Calculated properties

PBE run on Sn2SiC3 (Cm) (remark: doubtful: it includes the strain energy of another functional's geometry) finished: formation enthalpy = 0.49 eV/atom
MACE-MPA-0 (machine-learned potential) run on PdNiSi2 (palladium nickel silicide) (Pmn2_1) finished: formation enthalpy = -0.49 eV/atom
PBEsol run on Sn9Si7 (Cm) finished: formation enthalpy = 0.14 eV/atom
RPBE run on InSbS2 (R-3m) (remark: doubtful: it includes the strain energy of another functional's geometry) finished: formation enthalpy = -0.17 eV/atom
PBE run on Sc2MnFeO6 (R3) (remark: not the ground state) finished: formation enthalpy = -2.46 eV/atom
PBE+D4 run on cinnabar-type CdTe finished: formation enthalpy = -0.32 eV/atom [lab value: CdTe (zincblende, F-43m): formation enthalpy = -22.1 kcal/mol, or -0.479 eV/atom]
MACE-MPA-0 (machine-learned potential) run on Sn7S2Se5 (R-3m) finished: formation enthalpy = -0.42 eV/atom
PBEsol run on TiGeO4 (P-42_1m) finished: formation enthalpy = -2.43 eV/atom
MS2 run on NiCo2S4 (nickel cobalt sulfide) (Fd-3m) (remark: doubtful: it includes the strain energy of another functional's geometry) finished: formation enthalpy = -0.57 eV/atom
PET-OMAD-S (machine-learned potential) run on Ca3SiS (Pm-3m) finished: formation enthalpy = -0.86 eV/atom
rSCAN run on WCrN (tungsten chromium nitride) (P4/nmm) (remark: doubtful: it includes the strain energy of another functional's geometry) finished: formation enthalpy = -0.17 eV/atom
r²SCAN run on HfSi3C2Ge2 (P3m1) (remark: doubtful: it includes the strain energy of another functional's geometry) finished: formation enthalpy = 0.12 eV/atom